DFT results

At the r²SCAN level, Lu incorporated on the Mg sublattice (4-fold site) in majindeite (Mg2Mo3O8) (1 of 4 replaced) (remark: doubtful: this method may have relaxed the cell to another structure than the given one) shows a lattice constant a of 5.889 Å, a lattice constant c of 9.989 Å, a mean distance from the doped site to its 4 nearest neighbours of 2.089 Å and a change in volume per atom of 1.269 %.
According to rVV10, W3MoS5Te3 (P3m1) has a lattice constant a of 3.344 Å and a lattice constant c of 26.37 Å.
At the r²SCAN level, Sb incorporated on the Se sublattice in a sheet of InGaSeTe (1 of 9 replaced) shows a lattice constant a of 4.036 Å, a height between the outermost atoms of 5.706 Å, a mean distance from the doped site to its 3 nearest neighbours of 2.659 Å and a change in area per atom of -1.413 %.
According to r²SCAN, monoclinic HgZn2Te3 (Cc) has a lattice constant a of 7.658 Å, a lattice constant b of 13.30 Å and a lattice constant c of 7.652 Å.
At the r²SCAN level, B3N2P (I-4m2) shows a lattice constant a of 2.784 Å, a lattice constant c of 11.87 Å, a density of 3.301 g/cm³, a mean distance to the nearest neighbour of 1.675 Å and a shortest distance between two atoms of 1.635 Å.
At the HSE06 level, Ag2BiSbSe4 (Imma) shows a lattice constant a of 8.175 Å, a lattice constant b of 8.241 Å, a lattice constant c of 11.61 Å, a density of 7.323 g/cm³, a mean distance to the nearest neighbour of 2.887 Å and a shortest distance between two atoms of 2.871 Å.
At the r²SCAN level, orthorhombic Rh7Pt (Immm) shows a lattice constant a of 5.397 Å, a lattice constant b of 5.401 Å, a lattice constant c of 7.634 Å, a density of 13.66 g/cm³, a mean distance to the nearest neighbour of 2.699 Å and a mean distance from Pt to its 12 nearest neighbours of 2.699 Å.
At the GGA-PBEsol level, cubic Mn2RhGa (F-43m) (remark: not the ground state) shows a lattice constant a of 5.956 Å.